DFT results

K3Zr(SO4)F5·H2O [P21/c] by DFT-r2SCAN -> electrons per atom (filled shells, S 3p) 1.2, band centre from the valence band top (filled shells, S 3p) -5.68 eV, electrons per atom (filled shells, O 2p) 4.9, band centre from the valence band top (filled shells, O 2p) -2.49 eV, electrons per atom (filled shells, F 2p) 5.6, band centre from the valence band top (filled shells, F 2p) -2.52 eV